{"compound": "Al2O3", "space_group": "R-3c", "system": "decohesion at a (01-12) layer of scandium atoms substituting for aluminum, corundum-type structure, 2.05 Sc per nm² or 1 per 2 primitive cells of the plane, neutral cell, cut between atomic planes 1.35 Å apart, with O outermost on both sides", "method": "PBEsol on rescaled r2SCAN geometries", "remark": "not checked against measurements", "change in rigid work of separation per Sc atom relative to the pure crystal [eV]": -0.78, "rigid-block cohesive strength estimated at the separation of maximum traction in r2SCAN [GPa]": 37.9, "relative change in cohesive strength vs. the pure crystal (estimated at the r2SCAN peak-stress separation) [%]": -5.6}